{"compound": "HgTi₂N₂Cl₄", "space_group": "P2₁/c", "method": "r2SCAN+rVV10", "mass density [g/cm³]": 4.20, "energy of cohesion [eV atom⁻¹]": 4.34}
{"compound": "TaMoO₄", "space_group": "I4₁md", "method": "DFT (r2SCAN)", "mass density [g/cm³]": 7.96, "energy above the convex hull of competing phases [meV per atom]": 53, "energy of cohesion [eV atom⁻¹]": 6.70}
{"compound": "WO₃", "space_group": "P2₁/c", "method": "DFT (r2SCAN)", "mass density [g/cm³]": 7.25, "energy above the convex hull of competing phases [meV per atom]": -49, "energy of cohesion [eV atom⁻¹]": 6.44, "experiment": "WO3 (triclinic, P-1): density 7.16 g/cm³, cohesive energy 6.3084 eV per atom (0 K)"}
{"compound": "KMgNiF7", "space_group": "C2/m", "method": "DFT (r2SCAN)", "mass density [g/cm³]": 3.25}
{"compound": "VRuP", "space_group": "Pnma", "method": "DFT (r2SCAN)", "mass density [g/cm³]": 7.65, "energy of cohesion [eV atom⁻¹]": 5.58, "D(EF) [per eV per atom]": 0.27}
{"compound": "Tl₂SnTe₂", "space_group": "P1̄", "system": "nonmagnetic calculation", "method": "r2SCAN+rVV10", "mass density [g/cm³]": 7.84, "energy of cohesion [eV atom⁻¹]": 2.93}
{"compound": "Ba₂SiS₄", "space_group": "Pnma", "method": "r2SCAN+rVV10", "mass density [g/cm³]": 3.83, "energy above the convex hull of competing phases [meV per atom]": 15, "energy of cohesion [eV atom⁻¹]": 4.99, "experiment": "density 3.936 g/cm³ (orthorhombic, single crystal, X-ray density)"}
{"compound": "KNa₅Bi₂", "space_group": "R3̄m", "method": "r2SCAN+rVV10", "mass density [g/cm³]": 4.17, "energy above the convex hull of competing phases [meV per atom]": 7, "energy of cohesion [eV atom⁻¹]": 1.97}
{"compound": "Na₃BS₃", "space_group": "P321", "method": "DFT-PBE", "mass density [g/cm³]": 1.91, "energy of cohesion [eV atom⁻¹]": 3.60}
{"compound": "NaRa₂IO₆", "space_group": "Fm3̄m", "method": "DFT (r2SCAN)", "mass density [g/cm³]": 7.56, "energy of cohesion [eV atom⁻¹]": 4.17}
{"compound": "(H₃O)Cl·H₂O", "space_group": "Cm", "system": "nonmagnetic calculation", "method": "optB86b-vdW", "mass density [g/cm³]": 1.56, "experiment": "HCl(H2O)2 (solid, P21/c): density 1.46 g/cm³"}
{"compound": "NaAlTe₂", "space_group": "Pna2₁", "method": "r2SCAN+rVV10", "mass density [g/cm³]": 4.02, "energy above the convex hull of competing phases [meV per atom]": 18, "energy of cohesion [eV atom⁻¹]": 3.26}